anatase TiO₂ (I4₁/amd), complex formed by nitrogen substituting for oxygen and magnesium substituting for titanium, charge 0, spin 1/2, about Cs symmetry, nucleus: O with 3 Ti at 1.91 to 1.99 Å, 2.69 Å from the atom with the most spin, mean of 2 alike / r²SCAN on HSE06 geometries (remark: in a test radical the isotropic part was over 25% off the all-electron value) / isotropic hyperfine interaction with the oxygen-17 nucleus -5.86 MHz / anisotropic ¹⁷O hyperfine coupling constant b (A∥ = a + 2b) -3.07 MHz
cubic Y2O3 (Ia-3), Ni on Y's site, charge 0, spin 1/2, on the Y site with 6 O at a mean 2.28 Å, about Ci symmetry, nucleus: O with 3 Y at 2.20 to 2.25 Å and 1 Ni at 2.33 Å, 2.33 Å from the atom with the most spin, mean of 2 alike / DD-PBE0 on HSE06 geometries / isotropic hyperfine interaction with the oxygen-17 nucleus -34.5 MHz / anisotropic ¹⁷O hyperfine coupling constant b (A∥ = a + 2b) -11.0 MHz / ¹⁷O nuclear quadrupole coupling e²Qq/h -2.39 MHz / net unpaired spin inside the atomic Voronoi polyhedron 0.063 electrons
HfSiO4 (I41/amd), Al on Si's site next to Ti on Hf's site, charge +2, spin 3/2, about C1 symmetry, nucleus: O with 1 Si at 1.63 Å, 1 Hf at 2.27 Å and 1 Ti at 2.30 Å, 4.04 Å from the atom with the most spin / PBEsol on HSE06 geometries / isotropic hyperfine interaction with the oxygen-17 nucleus -17.9 MHz / anisotropic ¹⁷O hyperfine coupling constant b (A∥ = a + 2b) -17.5 MHz / ¹⁷O nuclear quadrupole coupling e²Qq/h 3.77 MHz / net unpaired spin inside the atomic Voronoi polyhedron 0.359 electrons
beta-Ga2O3 (C2/m), Al on Ga's site next to Be on Ga's site, charge +1, spin 1, on the Ga site with 4 O at a mean 1.84 Å and the Ga site with 6 O at a mean 2.00 Å, about C1 symmetry, nucleus: O with 1 Be at 1.73 Å and 2 Ga at 1.93 to 2.13 Å, 2.67 Å from the atom with the most spin / DD-PBE0 on HSE06 geometries / isotropic hyperfine interaction with the oxygen-17 nucleus -33.7 MHz / anisotropic ¹⁷O hyperfine coupling constant b (A∥ = a + 2b) -58.8 MHz / ¹⁷O nuclear quadrupole coupling e²Qq/h -10.4 MHz / net unpaired spin inside the atomic Voronoi polyhedron 0.757 electrons
bixbyite In₂O₃ (Ia3̄), cadmium substituting for indium, charge +1, spin 1, on the In site with 6 O at a mean 2.19 Å, about C2 symmetry, nucleus: O with 1 Cd at 2.15 Å and 3 In at 2.18 to 2.21 Å, 2.84 Å from the atom with the most spin, mean of 2 alike / r²SCAN on HSE06 geometries (remark: a lower, rearranged state exists; in a test radical the isotropic part was over 25% off the all-electron value) / isotropic hyperfine interaction with the oxygen-17 nucleus -10.9 MHz / anisotropic ¹⁷O hyperfine coupling constant b (A∥ = a + 2b) -11.3 MHz
monoclinic ZrO₂, complex formed by hafnium substituting for zirconium and carbon substituting for oxygen, charge +3, spin 1/2, on the O site with 3 Zr at a mean 2.09 Å, about C1 symmetry, nucleus: O with 4 Zr at 2.10 to 2.32 Å, 4.22 Å from the atom with the most spin / HSE06 / isotropic hyperfine interaction with the oxygen-17 nucleus -7.07 MHz / anisotropic ¹⁷O hyperfine coupling constant b (A∥ = a + 2b) -2.18 MHz / ¹⁷O nuclear quadrupole coupling e²Qq/h 0.73 MHz / asymmetry parameter η 0.79 / net unpaired spin inside the atomic Voronoi polyhedron 0.014 electrons / spin-up minus spin-down s occupation in the atom's PAW sphere 0.001 electrons
monoclinic HfO₂, complex formed by nitrogen substituting for oxygen and indium substituting for hafnium, charge +3, spin 1/2, on the O site with 3 Hf at a mean 2.08 Å, about C1 symmetry, nucleus: O with 4 Hf at 2.11 to 2.26 Å, 2.52 Å from the atom with the most spin / HSE06 / isotropic hyperfine interaction with the oxygen-17 nucleus -9.66 MHz / anisotropic ¹⁷O hyperfine coupling constant b (A∥ = a + 2b) -3.28 MHz / ¹⁷O nuclear quadrupole coupling e²Qq/h -1.09 MHz / asymmetry parameter η 0.63 / net unpaired spin inside the atomic Voronoi polyhedron 0.018 electrons / spin-up minus spin-down s occupation in the atom's PAW sphere 0.001 electrons
hafnium zirconium oxide (HfZrO₄) (Pc), complex formed by strontium substituting for hafnium and carbon substituting for oxygen, polar orthorhombic phase, Hf and Zr in alternate (001) planes, charge -1, spin 1/2, on the O site with 2 Hf and 1 Zr at a mean 2.11 Å, about C1 symmetry, nucleus: O with 2 Hf at 2.13 to 2.28 Å and 2 Zr at 2.18 to 2.20 Å, 2.62 Å from the atom with the most spin / PBEsol on HSE06 geometries / isotropic hyperfine interaction with the oxygen-17 nucleus -13.2 MHz / anisotropic ¹⁷O hyperfine coupling constant b (A∥ = a + 2b) -4.84 MHz / ¹⁷O nuclear quadrupole coupling e²Qq/h -1.28 MHz / net unpaired spin inside the atomic Voronoi polyhedron 0.033 electrons
rutile GeO₂, mercury substituting for germanium, charge -1, spin 1/2, about D2h symmetry, nucleus: O with 3 Ge at 1.87 to 1.90 Å, 4.46 Å from the atom with the most spin, mean of 8 alike / r²SCAN on HSE06 geometries (remark: in a test radical the isotropic part was over 25% off the all-electron value) / isotropic hyperfine interaction with the oxygen-17 nucleus -2.60 MHz / anisotropic ¹⁷O hyperfine coupling constant b (A∥ = a + 2b) -1.80 MHz
alpha-Al₂O₃, complex formed by nitrogen substituting for oxygen and gallium substituting for aluminum, charge 0, spin 1/2, about C1 symmetry, nucleus: O with 4 Al at 1.87 to 2.03 Å, 2.69 Å from the atom with the most spin / HSE06 / isotropic hyperfine interaction with the oxygen-17 nucleus -14.4 MHz / anisotropic ¹⁷O hyperfine coupling constant b (A∥ = a + 2b) -7.14 MHz / ¹⁷O nuclear quadrupole coupling e²Qq/h 2.41 MHz / asymmetry parameter η 0.53 / net unpaired spin inside the atomic Voronoi polyhedron 0.041 electrons / spin-up minus spin-down s occupation in the atom's PAW sphere 0.002 electrons
4H-SiC, complex formed by an oxygen interstitial and gallium substituting for silicon, 4H polytype, charge 0, spin 1/2, on the quasi-cubic site of Si, about Cs symmetry, nucleus: O with 1 C at 1.35 Å, 1 Si at 1.65 Å and 1 Ga at 2.01 Å, part of the defect, 1.35 Å from the atom with the most spin / PBEsol on HSE06 geometries / isotropic hyperfine interaction with the oxygen-17 nucleus -21.3 MHz / anisotropic ¹⁷O hyperfine coupling constant b (A∥ = a + 2b) -16.9 MHz / ¹⁷O nuclear quadrupole coupling e²Qq/h 7.74 MHz / net unpaired spin inside the atomic Voronoi polyhedron 0.097 electrons
wurtzite ZnO (P6₃mc), complex formed by lithium substituting for zinc and copper substituting for zinc, charge 0, spin 1, about Cs symmetry, nucleus: O with 1 Cu at 1.90 Å and 3 Zn at 2.02 to 2.04 Å, 1.9 Å from the atom with the most spin, mean of 2 alike / PBEsol on HSE06 geometries / isotropic hyperfine interaction with the oxygen-17 nucleus -15.7 MHz / anisotropic ¹⁷O hyperfine coupling constant b (A∥ = a + 2b) -13.0 MHz / ¹⁷O nuclear quadrupole coupling e²Qq/h -2.95 MHz / net unpaired spin inside the atomic Voronoi polyhedron 0.193 electrons
low quartz (SiO₂), complex formed by gallium substituting for silicon and arsenic substituting for silicon, charge -1, spin 1/2, about C1 symmetry, nucleus: O with 1 Si at 1.62 Å and 1 As at 1.84 Å, 1.84 Å from the atom with the most spin / DD-PBE0 on HSE06 geometries (remark: this charge is never the stable one) / isotropic hyperfine interaction with the oxygen-17 nucleus -128 MHz / anisotropic ¹⁷O hyperfine coupling constant b (A∥ = a + 2b) -41.2 MHz / ¹⁷O nuclear quadrupole coupling e²Qq/h -5.89 MHz / net unpaired spin inside the atomic Voronoi polyhedron 0.235 electrons
magnesium oxide (MgO) (Fm3̄m), complex formed by nitrogen substituting for oxygen and gallium substituting for magnesium, charge -1, spin 1/2, about C4v symmetry, nucleus: O with 6 Mg at 2.08 to 2.14 Å, 4.91 Å from the atom with the most spin, mean of 4 alike / DD-PBE0 on HSE06 geometries (remark: this charge is never the stable one) / isotropic hyperfine interaction with the oxygen-17 nucleus -4.94 MHz / anisotropic ¹⁷O hyperfine coupling constant b (A∥ = a + 2b) -0.26 MHz / ¹⁷O nuclear quadrupole coupling e²Qq/h 0.37 MHz / net unpaired spin inside the atomic Voronoi polyhedron 0.002 electrons
hexagonal La₂O₃ (P3̄m1), complex formed by yttrium substituting for lanthanum and strontium substituting for lanthanum, charge 0, spin 1/2, about C1 symmetry, nucleus: O with 1 Y at 2.42 Å, 1 O at 2.49 Å, 3 La at 2.66 to 2.93 Å and 1 Sr at 2.72 Å, with the most spin / HSE06 (remark: a lower, rearranged state exists) / isotropic hyperfine interaction with the oxygen-17 nucleus -48.2 MHz / anisotropic ¹⁷O hyperfine coupling constant b (A∥ = a + 2b) -89.7 MHz / ¹⁷O nuclear quadrupole coupling e²Qq/h -10.8 MHz / asymmetry parameter η 0.09 / net unpaired spin inside the atomic Voronoi polyhedron 0.602 electrons / spin-up minus spin-down s occupation in the atom's PAW sphere 0.010 electrons
rutile SnO₂, silver substituting for tin, charge -1, spin 1, about D2h symmetry, nucleus: O with 2 Sn at 2.02 Å and 1 Ag at 2.14 Å, 2.14 Å from the atom with the most spin, mean of 4 alike / DD-PBE0 on HSE06 geometries / isotropic hyperfine interaction with the oxygen-17 nucleus -37.8 MHz / anisotropic ¹⁷O hyperfine coupling constant b (A∥ = a + 2b) -15.0 MHz / ¹⁷O nuclear quadrupole coupling e²Qq/h 7.49 MHz / net unpaired spin inside the atomic Voronoi polyhedron 0.176 electrons